Li2RbKS2 (space group P4mm) / PET-MAD-S 1.6 (machine-learned potential) / average κ_L at room temperature 2.000 W/m·K / 300 K lattice thermal conductivity (LTC) transverse to the c axis 2.426 W/m·K / κ_ph ∥ c at room temperature 1.148 W/m·K / Tr(κ_L)/3 at room temperature with zero isotopic mass variance 2.013 W/m·K